Calculated properties

formula & symmetry & functional & result \\
\hline
orthorhombic CuHgBe2GaTe5 & C2221, no. 20 & r2SCAN+rVV10 & density 6.19 g/cm3; energy relative to competing phases 33 meV per atom; cohesive energy per atom 3.12 eV per atom \\
monoclinic Hf11Ti35BeAl & Pm, no. 6 & r²SCAN & density 6.96 g/cm3; energy relative to competing phases 67 meV per atom; cohesive energy per atom 5.00 eV per atom; electronic DOS g(E_F) 0.90 per eV per atom \\